compound & space group & system & observed & functional & remark & result \\
\hline
GaMg$_{2}$PN$_{4}$ & #31 & - & - & r2SCAN meta-GGA & - & electron polaron coupling constant α 0.801; polaronic binding energy of a conduction electron 76 meV; polaron-renormalized electron effective mass 0.38 mₑ; mean polar LO phonon energy 94 meV \\
chalcopyrite cadmium silicon diarsenide & - & - & - & r2SCAN meta-GGA & signs depend on the cell's orientation & nonlinear optical coefficient d$_{14}$ 130 pm/V \\
CuYOS & #129 & electron carriers & - & HSE06 with spin–orbit coupling & - & S at carrier concentration 1e+18 cm⁻³ and T = 300 K -366 μV/K; S at carrier concentration 1e+19 cm⁻³ and T = 300 K -180 μV/K; S at carrier concentration 1e+20 cm⁻³ and T = 300 K -56 μV/K \\
MgMnInO4 & P4122 & - & - & r²SCAN+U & - & square root of the per-axis mean-square displacement (MSD) of Mg at 0 K 0.050 Å; square root of the per-axis mean-square displacement (MSD) of Mn at 0 K 0.037 Å; square root of the per-axis mean-square displacement (MSD) of In at 0 K 0.034 Å; square root of the per-axis mean-square displacement (MSD) of O at 0 K 0.054 Å \\
LiBeAs & P4/nmm & at 300 K & - & r2SCAN meta-GGA & - & grain-interior phonon thermal conductivity parallel to a at 100 nm grain size 7.5 W/(m·K); lattice thermal conductivity along the b axis within a single 100 nm grain 7.5 W/(m·K); c-axis lattice thermal conductivity of a single 100 nm grain 2.5 W/(m·K) \\
MoW$_{3}$Se$_{4}$S$_{4}$ & #187 & - & - & r²SCAN with spin–orbit coupling & The undoped crystal's own electrons and holes change the coefficient by 10 μV/K or more up to 10¹⁹ per cm³ at 900 K, and the second set's often at heavier doping and lower temperature too. Those values hang on the gap, and on giving electrons and holes the same relaxation time. r2SCAN usually makes a gap too narrow. HSE06 gives these bands a gap of 0.96 eV & n$_{i}$ at 600 K 5.8e+16 cm⁻³; n$_{i}$ at 900 K 1.1e+18 cm⁻³ \\
Mg$_{4}$Te$_{3}$S & #25 & at 300 K & - & r²SCAN+rVV10 & - & grain-interior phonon thermal conductivity parallel to a at 100 nm grain size 5.3 W/(m·K); lattice thermal conductivity along the b axis within a single 100 nm grain 3.6 W/(m·K); c-axis lattice thermal conductivity of a single 100 nm grain 3.0 W/(m·K) \\
Zn$_{2}$Ge$_{3}$O$_{8}$ & #212 & electron carriers & - & HSE06 with spin–orbit coupling & - & S at carrier concentration 1e+18 cm⁻³ and T = 900 K -483 μV/K; S at carrier concentration 1e+19 cm⁻³ and T = 900 K -288 μV/K; S at carrier concentration 1e+20 cm⁻³ and T = 900 K -118 μV/K \\
BiCu2AlSe4 & I-42m & electrons & - & HSE06 with spin–orbit coupling & - & S at carrier concentration 1e+18 cm⁻³ and T = 600 K 60 μV/K; S at carrier concentration 1e+19 cm⁻³ and T = 600 K -275 μV/K; S at carrier concentration 1e+20 cm⁻³ and T = 600 K -177 μV/K; S at carrier concentration 1e+21 cm⁻³ and T = 600 K -56 μV/K \\
AgDySe$_{2}$ & #19 & - & - & r2SCAN meta-GGA & - & high-frequency dielectric constant 7.74; ionic contribution to the dielectric constant 9.17; RI 2.78; double refraction 0.121; reflectance in the transparent region below the gap 0.222; electronic polarizability volume 16.4 Å³ per formula unit \\
dipotassium zinc diphosphate (K$_{2}$ZnP$_{2}$O$_{7}$) & #136 & - & - & r2SCAN meta-GGA & - & percent change in lattice parameter a per 1% change in volume 0.26; percentage change in lattice constant c for a volume change of 1% 0.48 \\
clinoenstatite (magnesium metasilicate) & #14 & - & static permittivity 6 (clinoenstatite) & r2SCAN meta-GGA & - & low-frequency dielectric constant 6.9 \\